BeCd4SeTe4 (R3m)
functional: PET-OMAD-S+D3(BJ) (machine-learned potential)
shear modulus (VRH average): 15.14 GPa
E_VRH: 41.17 GPa
second-order elastic constant C11: 69.13 GPa
second-order elastic constant C12: 36.17 GPa
second-order elastic constant C13: 35.86 GPa
second-order elastic constant C33: 89.18 GPa

TiPd7 (I4/mmm), +1.2% biaxial strain in the (100) plane
functional: HSE
volume: 15.0 Å3/atom

AgCuAl2 (Pmm2)
functional: GGA-PBEsol
volume: 14.6 Å3/atom

Hf5CN4 (I4/m), at 6 GPa
functional: r²SCAN
remark: without LO-TO splitting
top zone-centre optical mode: 629 cm⁻¹